Calculated properties

PET-OMat-S (machine-learned potential) run on CoNi4 (001) in #87, 5.2 Å film finished: surface energy per unit area = 2.50 J m⁻²
PBEsol run on SrMgAgZn (11-20) in #160, 7.0 Å film finished: surface energy per unit area = 0.76 J m⁻²
HSE03 run on Sc3Zn4Al2 in C2/m, (001) surface, 7.3 Å film (remark: doubtful: it includes the strain energy of another functional's geometry) finished: surface energy per unit area = 1.28 J m⁻²
HSE06 run on MoCo2 (10-10) in #194, 4.0 Å film (remark: doubtful: it includes the strain energy of another functional's geometry) finished: surface energy per unit area = 1.30 J m⁻²
N12 run on Co2Pt (001) in #141, 16.4 Å film (remark: doubtful: it includes the strain energy of another functional's geometry) finished: surface energy per unit area = 2.17 J m⁻²
PBEsol run on Sc2Co2Zn (100) in #71, 9.8 Å film finished: surface energy per unit area = 1.87 J m⁻²
HSE06 run on V3Cr4 (11-20) in #160, 8.1 Å film (remark: doubtful: it includes the strain energy of another functional's geometry) finished: surface energy per unit area = 3.35 J m⁻²
PET-OMat-S (machine-learned potential) run on YBiV2O8 (100) in #119, 10.8 Å film finished: surface energy per unit area = 0.40 J m⁻²
MS1 run on Ti2NbIn (110) in #123, 9.4 Å film (remark: doubtful: it includes the strain energy of another functional's geometry) finished: surface energy per unit area = 1.85 J m⁻²
vdW-DF3-opt2 run on Sc2InS (11-20) in #160, 3.5 Å film finished: surface energy per unit area = 1.23 J m⁻²
vdW-DF3-opt2 run on AuZn5 (100) in #11, 7.7 Å film (remark: doubtful: it includes the strain energy of another functional's geometry) finished: surface energy per unit area = 1.10 J m⁻²
rev-vdW-DF2 run on SrPtSb (11-20) in #187, 4.5 Å film (remark: doubtful: it includes the strain energy of another functional's geometry) finished: surface energy per unit area = 0.76 J m⁻²
PBEsol run on CuNb2O6 (100) in #2, 14.6 Å film (remark: not the ground state) finished: surface energy per unit area = 0.76 J m⁻²
r2SCAN+D3(BJ)-ATM run on Ti3SiC (001) in #62, 5.9 Å film finished: surface energy per unit area = 2.73 J m⁻²
r2SCAN run on YZrCu2Ga2 (11-20) in #187, 6.4 Å film finished: surface energy per unit area = 1.74 J m⁻²
EAM (force field) run on Co3Ni (001) in #59, 12.8 Å film finished: surface energy per unit area = 2.79 J m⁻²
EAM (force field) run on TaCo6Al5 (010) in #65, 6.1 Å film finished: surface energy per unit area = 1.23 J m⁻²
HSE06 run on V3Mo2Rh (101) in #123, 5.7 Å film (remark: doubtful: it includes the strain energy of another functional's geometry) finished: surface energy per unit area = 3.11 J m⁻²
PBEsol run on NiZrP2 in P4/nmm, (100) surface, 5.4 Å film finished: surface energy per unit area = 1.84 J m⁻²
rigid-ion Morse (force field) run on SrZnO2 (010) in #62, 6.6 Å film finished: surface energy per unit area = 1.18 J m⁻²
LDA run on SrPdAgSi2 in I-4m2, (100) surface, 6.5 Å film (remark: doubtful: it includes the strain energy of another functional's geometry) finished: surface energy per unit area = 1.21 J m⁻²
HSE06 run on Zr6RuIn in R-3, (10-10) surface, 9.3 Å film (remark: doubtful: it includes the strain energy of another functional's geometry) finished: surface energy per unit area = 1.86 J m⁻²
PBEsol run on Pb5SSe2Te2 in Immm, (001) surface, 11.0 Å film finished: surface energy per unit area = 0.54 J m⁻²
PBEsol run on CdSnZn2Te4 (100) in #12, 6.8 Å film finished: surface energy per unit area = 0.35 J m⁻²
HSE06 run on LaBrI2 (001) in #11, 22.5 Å film finished: surface energy per unit area = 0.02 J m⁻²
SevenNet-l3i5 (machine-learned potential) run on Cu3BiSe4 (010) in #31, 13.7 Å film finished: surface energy per unit area = 0.24 J m⁻²
r2SCAN+SOC run on PaO2 (110) in #225, 3.8 Å film (remark: doubtful: it includes the strain energy of another functional's geometry) finished: surface energy per unit area = 1.26 J m⁻²
HSE06 run on NiGeP3 in Cc, (010) surface, 5.3 Å film (remark: doubtful: it includes the strain energy of another functional's geometry) finished: surface energy per unit area = 0.90 J m⁻²
SevenNet-0 (machine-learned potential) run on MnPt3Cu (110) in #63, 7.6 Å film (remark: not the ground state) finished: surface energy per unit area = 1.52 J m⁻²
HSE06 run on Pt2AgB (100) in #11, 11.2 Å film (remark: doubtful: it includes the strain energy of another functional's geometry) finished: surface energy per unit area = 1.48 J m⁻²
r2SCAN run on Cu2GeSe3 in Cmc21, (100) surface, 17.5 Å film finished: surface energy per unit area = 0.25 J m⁻²
LDA run on BaAgGa3 (100) in #107, 9.0 Å film (remark: doubtful: it includes the strain energy of another functional's geometry) finished: surface energy per unit area = 0.91 J m⁻²